First-principles data

crystal	case	method	remark	result
monoclinic HfO2	(Sr_Hf–Li_i) defect complex, net spin 0 μB at charge +1 and 1 μB at charge 0	DFT-HSE06	one charge is never the lowest (negative U); the carrier changes its orbital on the way; one vibration describes it poorly; the host also self-traps holes; such barriers missed their lab check, and real ones can be far lower	height of the crossing point above the initial-state minimum in the configuration coordinate diagram, hole capture at q = 0 1.18 eV
monoclinic Ga2O3	(S_O–V_Ga) defect complex, on the Ga site with 4 O neighbours at a mean 1.84 Å and the O site with 3 Ga neighbours at a mean 1.91 Å, net spin 1 μB at charge -2 and 0 μB at charge -3	DD-r²SCAN	one charge is never the lowest (negative U); the host also self-traps holes; from an extrapolated curve; such barriers missed their lab check, and real ones can be far lower	height of the crossing point above the initial-state minimum in the configuration coordinate diagram, hole capture at q = -3 2.20 eV